Simulation summary

Formula & Method & Remark & Optical constant n at 1550 nm \\
\hline
amorphous Sn13Ge27Se40S20 (at.%) & r2SCAN with HSE06's shift & a learned potential made the glass & 2.776 \\
amorphous Ge30Sb38Te21Se11 (at.%) & r2SCAN with HSE06's shift & a learned potential made the glass & 5.089 \\
amorphous Si31Te37Se32 (at.%) & r2SCAN with HSE06's shift & a learned potential made the glass & 2.485 \\
amorphous Ge30As15Sb24Se31 (at.%) & r2SCAN with HSE06's shift & a learned potential made the glass & 4.342 \\
amorphous Ge22Se72S6 (at.%) & r2SCAN with HSE06's shift & a learned potential made the glass & 2.393 \\
amorphous As29Si12Se59 & r2SCAN with HSE06's shift & a learned potential made the glass & 2.537 \\
amorphous In19Ge24Te57 (at.%) & r2SCAN with HSE06's shift & a learned potential made the glass & 4.309 \\
amorphous Ge16Te11Se29S44 (at.%) & r2SCAN with HSE06's shift & a learned potential made the glass & 2.405 \\
amorphous Ga12As33Se55 (at.%) & r2SCAN with HSE06's shift & a learned potential made the glass & 2.877 \\
amorphous Ge37S63 (at.%) & r2SCAN with HSE06's shift & a learned potential made the glass & 2.244 \\
amorphous Si39Te61 (at.%) & r2SCAN with HSE06's shift & a learned potential made the glass & 3.020 \\
amorphous Ge42Se31Te27 & r2SCAN with HSE06's shift & a learned potential made the glass & 3.647 \\